formula  case  theory  remark  energy barrier for polarization reversal [meV per formula unit]  energy of the switched state relative to the initial state, with the dopant sites unchanged [meV per formula unit]  ½ΔP on switching, c-axis component [μC cm⁻²]
polar o-HfO<sub>2</sub> with 6.25% of the cations replaced by Nd and 1.56% of the O sites left vacant as compensation  biaxially strained (+2%) (111) film, single Hf<sub>30</sub>Nd<sub>2</sub>O<sub>63</sub> SQS, coherent polarization reversal, O-crossing path through Pbcm (cation planes traversed)  GGA-PBEsol  not checked against measurements  163.2  -1.3  70.2